compound & symmetry & case & theory & remark & calculated smallest direct gap [eV] & expt. \\
\hline
SrSc$_{2}$SnO$_{6}$ & R32, rhombohedral & at 12 GPa & r2SCANh & - & 2.616 & - \\
β-tin nitride & - & +1% [0001] uniaxial strain & DFT (PBEsol) & doubtful: the gap is so narrow that the bands may be crossed or inverted & 0.087 & unstrained Sn3N4 (γ, spinel, Fd-3m): band gap = 1.6 eV (direct, approximate) \\
In$_{2}$PBr & - & isolated sheet, both in-plane lattice constants changed by +2.4% & HSE06@PBE & - & 1.272 & - \\
CdZn$_{2}$S$_{2}$Se & I-4m2, tetragonal & +1% [100] uniaxial strain & DFT (PBEsol) & - & 1.229 & - \\
Al4As3Bi & P3m1 & - & r2SCAN+D3(BJ) & - & 0.314 & - \\
CdMgSSe & P3m1 & +0.5% uniaxial strain along [1-100] & PBE+D4 & - & 1.190 & - \\
ordered Mg$_{0.25}$Cd$_{0.5}$Zn$_{0.25}$S & P3m1, trigonal & +2% [1-100] uniaxial strain & DFT (r2SCAN) & - & 1.964 & - \\
vacancy-ordered double perovskite cesium hexachloroplumbate(IV) & - & at 3 GPa & PW91 & - & 1.047 & - \\